First-principles data

BiScSe3 (R3m) / r²SCAN and r²SCAN+rVV10 (remark: signs depend on the cell's orientation) / ionic contribution to the Pockels coefficient r33: 8.84 pm/V / ionic contribution to the Pockels coefficient r22: -5.80 pm/V / ionic contribution to the Pockels coefficient r51: -3.99 pm/V / ionic contribution to the Pockels coefficient r13: 0.76 pm/V
InP4N7 (Pmn21) / r²SCAN (remark: signs depend on the cell's orientation) / ionic contribution to the Pockels coefficient r33: -1.79 pm/V / ionic contribution to the Pockels coefficient r51: 0.53 pm/V / ionic contribution to the Pockels coefficient r13: -0.44 pm/V / ionic contribution to the Pockels coefficient r23: -0.67 pm/V / ionic contribution to the Pockels coefficient r42: -0.10 pm/V
SrCaZnAs2 (Cmc21) / r²SCAN and r²SCAN+rVV10 (remark: signs depend on the cell's orientation) / ionic contribution to the Pockels coefficient r23: -0.33 pm/V / ionic contribution to the Pockels coefficient r13: -0.56 pm/V / ionic contribution to the Pockels coefficient r33: 1.15 pm/V / ionic contribution to the Pockels coefficient r42: 0.17 pm/V / ionic contribution to the Pockels coefficient r51: -0.04 pm/V
ZnO (P3m1) / r²SCAN (remark: signs depend on the cell's orientation) / ionic contribution to the Pockels coefficient r33: -0.63 pm/V / ionic contribution to the Pockels coefficient r13: -0.07 pm/V / ionic contribution to the Pockels coefficient r51: 0.16 pm/V / ionic contribution to the Pockels coefficient r22: 0.00 pm/V
SrAg2F8 (I422) / r²SCAN (remark: signs depend on the cell's orientation) / ionic contribution to the Pockels coefficient r41: -0.85 pm/V
Cd7ZnTe8 (F-43m) / r²SCAN and r²SCAN+rVV10 (remark: signs depend on the cell's orientation) / ionic contribution to the Pockels coefficient r41: 0.62 pm/V
sulvanite-type Cu3TaS4 / r²SCAN (remark: signs depend on the cell's orientation) / ionic contribution to the Pockels coefficient r41: -0.12 pm/V
Sr2CaP4 (Fdd2) / r²SCAN and r²SCAN+rVV10 (remark: signs depend on the cell's orientation) / ionic contribution to the Pockels coefficient r51: 0.66 pm/V / ionic contribution to the Pockels coefficient r13: 0.34 pm/V / ionic contribution to the Pockels coefficient r23: -0.18 pm/V / ionic contribution to the Pockels coefficient r42: 1.76 pm/V / ionic contribution to the Pockels coefficient r33: 0.81 pm/V
ZnN2H4Te (P21) / r²SCAN and r²SCAN+rVV10 (remark: signs depend on the cell's orientation) / ionic contribution to the Pockels coefficient r12: 0.60 pm/V / ionic contribution to the Pockels coefficient r61: 0.24 pm/V / ionic contribution to the Pockels coefficient r32: 0.78 pm/V / ionic contribution to the Pockels coefficient r22: 0.37 pm/V / ionic contribution to the Pockels coefficient r41: 0.23 pm/V / ionic contribution to the Pockels coefficient r63: 0.07 pm/V
LaP3O9 (C2221) / r²SCAN (remark: signs depend on the cell's orientation) / ionic contribution to the Pockels coefficient r63: 0.98 pm/V / ionic contribution to the Pockels coefficient r41: 0.42 pm/V / ionic contribution to the Pockels coefficient r52: 0.12 pm/V
Sc2TiO5 (Cmc21) / r²SCAN (remark: signs depend on the cell's orientation) / ionic contribution to the Pockels coefficient r51: -3.21 pm/V / ionic contribution to the Pockels coefficient r33: -0.98 pm/V / ionic contribution to the Pockels coefficient r13: -0.51 pm/V / ionic contribution to the Pockels coefficient r42: 0.22 pm/V / ionic contribution to the Pockels coefficient r23: -0.17 pm/V
LiGaSiO4 (Pna21) / r²SCAN (remark: signs depend on the cell's orientation) / ionic contribution to the Pockels coefficient r33: 0.52 pm/V / ionic contribution to the Pockels coefficient r23: 0.08 pm/V / ionic contribution to the Pockels coefficient r13: 0.05 pm/V / ionic contribution to the Pockels coefficient r42: -0.24 pm/V / ionic contribution to the Pockels coefficient r51: -0.04 pm/V
Zr4O5N2 (I4cm) / r²SCAN (remark: signs depend on the cell's orientation) / ionic contribution to the Pockels coefficient r13: -0.39 pm/V / ionic contribution to the Pockels coefficient r33: -0.12 pm/V / ionic contribution to the Pockels coefficient r51: -0.04 pm/V
La3AgGeS7 (P63) / r²SCAN (remark: signs depend on the cell's orientation) / ionic contribution to the Pockels coefficient r51: -0.02 pm/V / ionic contribution to the Pockels coefficient r33: -0.63 pm/V / ionic contribution to the Pockels coefficient r13: 0.31 pm/V / ionic contribution to the Pockels coefficient r41: 0.13 pm/V
Ba3MgTiWO9 (P63mc) / r²SCAN (remark: signs depend on the cell's orientation) / ionic contribution to the Pockels coefficient r33: 1.24 pm/V / ionic contribution to the Pockels coefficient r13: 0.41 pm/V / ionic contribution to the Pockels coefficient r51: -0.03 pm/V
ZnGaAlSe4 (I-4) / r²SCAN (remark: signs depend on the cell's orientation) / ionic contribution to the Pockels coefficient r63: -0.17 pm/V / ionic contribution to the Pockels coefficient r41: -0.17 pm/V / ionic contribution to the Pockels coefficient r51: 0.03 pm/V / ionic contribution to the Pockels coefficient r13: -0.03 pm/V